Computed values

Crystal	Symmetry	System	Functional	Remark	Formation energy [eV]
PtBaP	P213	neutral platinum on the phosphorus site, pure-element reservoirs, 24-atom supercell	PET-OMat-S (machine-learned potential)	-	1.30
Cd5ZnSe3Te3	Cm	neutral Cd vacancy (site 1 of 5), 36-atom cell, from the pure elements	DFT-PBEsol	-	2.62
SnSiC2	P3m1	neutral Sn vacancy (site 3 of 3), 36-atom cell, from the pure elements	DFT-r2SCAN	doubtful: it includes the strain energy of another functional's geometry	5.12
Re3MoS4Te4	R3m	neutral rhenium self-interstitial, pure-element reservoirs, 48-atom supercell	DFT-PBE	doubtful: it includes the strain energy of another functional's geometry	3.73
AlGaNP	Pmm2	neutral phosphorus on the nitrogen site, pure-element reservoirs, 32-atom supercell	MACE-MPA-0 (machine-learned potential)	-	0.49
cristobalite-type BAsO4	I-4	neutral B vacancy, 30-atom cell, from the pure elements	MACE-MPA-0+D3(BJ) (machine-learned potential)	-	10.44
CSi7	Amm2	neutral silicon on the carbon site, 32-atom supercell, Si-rich conditions	DFT-PBE	doubtful: it includes the strain energy of another functional's geometry	0.20
Nb2Al	P63/mmc	neutral missing aluminum atom, 36-atom supercell, Nb-rich conditions	DFT-PBEsol	-	1.16
ordered AlP0.5As0.5	P-4m2	neutral hydrogen in an interstitial position, pure-element reservoirs, 32-atom supercell	AM05	doubtful: it includes the strain energy of another functional's geometry	1.85
PtTe	R-3m	neutral missing tellurium atom, 28-atom supercell, Pt-rich conditions	rev-vdW-DF2	-	1.76
V4AgLuO12	P-1	neutral vanadium self-interstitial, pure-element reservoirs, 36-atom supercell	DFT-PBEsol	-	-0.19
Sr2PtAgAs2	P-6m2	neutral Pt vacancy, 24-atom cell, from the pure elements	BLYP	doubtful: it includes the strain energy of another functional's geometry	0.81
ordered WS0.5Se1.5	P3m1	neutral missing selenium atom (site 1 of 3), pure-element reservoirs, 24-atom supercell	SevenNet-l3i5 (machine-learned potential)	doubtful: it includes the strain energy of another functional's geometry	2.27
ZrHfS2Te2	Pm	neutral missing sulfur atom (next to 2 Hf and 1 Zr), pure-element reservoirs, 24-atom supercell	rev-vdW-DF2	-	4.12
B2 ruthenium aluminide	-	neutral aluminum on the ruthenium site, 32-atom supercell, Al-rich conditions	DFT-PBEsol	doubtful: it includes the strain energy of another functional's geometry	-1.05
Nb2LiNaO6	R3	neutral niobium on the sodium site, pure-element reservoirs, 40-atom supercell	DFT-r2SCAN	-	2.32